According to HSE, a (11-20)-oriented surface of AgInSn (space group R3m) (slab thickness = 8.4 Å) has a work function φ of 4.1 eV.

According to PET-OMat-S (machine-learned potential), a neutral Ge-on-Si antisite (Ge(Si)) in CaAg2GeSi (space group I4mm) (25-atom simulation cell, with respect to the elemental phases) has an energy of formation of -0.1 eV.

At the r²SCAN level, substitutional B on the N site (B(N)) (next to 3 Ta and 2 Y) in YTa2N4 (space group Cmcm) (1-in-24 replacement) shows an average DOS within approximately ±0.4 eV of the Fermi level of 0.060 states/eV per atom.

According to rVV10, La2PbI2 (space group R-3m) has a volume of 41 Å³/atom.